TiTaWIr (space group F-43m, no. 216) / r2SCAN meta-GGA / optical absorption per unit volume of a small spherical particle in water between 400 and 700 nm 8.0 μm²/μm³ / optical absorption per unit volume of a small spherical particle in water between 700 and 1350 nm 2.4 μm²/μm³
CaPd$_{2}$F$_{11}$ (space group I4/mcm, no. 140) / r2SCAN meta-GGA / bulk modulus 59 GPa
Cr2Ni5Rh2 (space group C2/m) / r2SCAN meta-GGA / per-atom electron population of the occupied Cr(3d) states 5.0 / occupied Cr 3d band centre relative to E$_{F}$ -2.34 eV / per-atom electron population of the occupied Ni(3d) states 8.8 / occupied Ni 3d band centre relative to E$_{F}$ -2.00 eV / per-atom electron population of the occupied Rh(4d) states 8.3 / occupied Rh 4d band centre relative to E$_{F}$ -3.19 eV
Y2ReC2 (space group Pnma) / r2SCAN meta-GGA / DOS at E$_{F}$ with SOC 0.39 per eV per atom
Na$_{2}$ErWO$_{4}$(PO$_{4}$) (space group Ibca, no. 73) / r2SCAN meta-GGA (remark: 4f levels left out) / E$_{hull}$ 23 meV per atom / crystallographic density D$_{x}$ 5.02 g cm⁻³ / formation enthalpy with spin-orbit coupling -2.767 eV/atom
potassium hexabromoosmate (K$_{2}$OsBr$_{6}$) (space group C2/m, no. 12) / r2SCAN+rVV10 / net magnetization 0.0 μB per atom
Mn$_{5}$(HPO$_{4}$)$_{2}$(PO$_{4}$)$_{2}$·4H$_{2}$O (space group C2/c, no. 15) / r2SCAN+U / Pugh's ratio B/G 2.17 / longitudinal speed of sound 6.45 km s⁻¹ / v$_{t}$ 3.45 km s⁻¹ / mean sound speed 3.85 km s⁻¹ / Debye temperature 537 K / minimal lattice thermal conductivity (k$_{min}$) 1.6 W/m-K
SrBiSb (space group P2$_{1}$/m, no. 11) / r2SCAN+rVV10 / elastic constant C$_{11}$ 53.8 GPa / elastic constant C$_{12}$ 29.0 GPa / elastic constant C$_{13}$ 17.3 GPa / elastic constant C$_{22}$ 71.2 GPa / elastic constant C$_{23}$ 28.1 GPa / elastic constant C$_{33}$ 49.5 GPa
Cr$_{2}$TiS$_{4}$ (space group C2/m, no. 12) / HSE06 hybrid DFT / minimum electron effective mass m*$_{e}$,min over all directions 0.64 m_e / m$_{e}$* (heaviest direction) 1.4 m_e / electron effective mass for density of states calculations 2.1 m_e / effective density of states for electrons at T = 300 K 7.9e+19 cm^-3 / effective mass of a hole (m*$_{h}$) 0.94 m_e / smallest principal hole effective mass 0.58 m_e
K$_{2}$AgRhF$_{6}$ (space group Fm-3m, no. 225) / r2SCAN shifted to the HSE06 gap / static refractive index n(0) 1.69 / clamped-ion dielectric permittivity ε(∞) 2.85 / refractive index at 589 nm 1.73 / V$_{d}$ 19 / photon energy hν at the 1 per micron onset of direct absorption 4.47 eV / calculated offset of the absorption onset above the band gap 0.72 eV
Ca$_{3}$BiMn$_{4}$O$_{12}$ (space group Pm, no. 6) / r2SCAN+U / volume per atom 11 Å3/atom
Mg$_{2}$Ag$_{3}$Ga (space group P2/m, no. 10) / r2SCAN meta-GGA / mean atoms-in-molecules (AIM) basin volume for Mg 6.2 Å³ / mean atoms-in-molecules (AIM) basin volume for Ag 25.2 Å³ / mean atoms-in-molecules (AIM) basin volume for Ga 16.9 Å³
Sr$_{3}$Bi$_{5}$ (space group Fdd2, no. 43) / r2SCAN+rVV10 / DOS at E$_{F}$ with SOC 0.47 per eV per atom
Y$_{3}$Cu$_{3}$Sb$_{4}$ (space group I-43d, no. 220) / r2SCAN meta-GGA / volume per atom 22 Å3/atom
Nb2N (space group Pnnm) / r2SCAN meta-GGA / DOS at the Fermi level 0.45 per eV per atom
Ca$_{2}$AsP (space group P3m1, no. 156) / r2SCAN with spin–orbit coupling / valence-band spin-splitting energy 0.00 meV / magnitude of the conduction-band spin splitting 0.00 meV / linear spin-splitting coefficient of the conduction band 0.06 eV Å